Computed values

Compound  Space group  Method  Result
Rb2NaTiF6  Immm  r2SCAN+U  average Bader volume of Rb 23.8 Å3; average Bader volume of Na 7.8 Å3; average Bader volume of Ti 7.9 Å3; average Bader volume of F 15.1 Å3
AuGa₄PtY₂  No. 38  r2SCAN  ρλ product along the least favorable axis 38.5 ×10⁻¹⁶ Ω m²